Computed values

[rev-vdW-DF2] Nb4InGaC2 (P-6m2): density of states within about 0.4 eV of the Fermi level = 0.425 states/eV per atom
[HSEsol] triclinic Pt4Cu5Al (001) (P-1), 11.5-Å-thick slab: work function = 5.11 eV
[r2SCAN+rVV10] Mg6Sn5Bi (C2/m), neutral Sn interstitial, 24-atom cell, from the pure elements (remark: doubtful: it includes the strain energy of another functional's geometry): formation energy = 1.42 eV
[r2SCAN] CaPdAgSi2, film, in (100) orientation,, approximately 10 Å thick, with Au on the outermost Ag sites: density of states within about 0.2 eV of the Fermi level = 0.464 states/eV per atom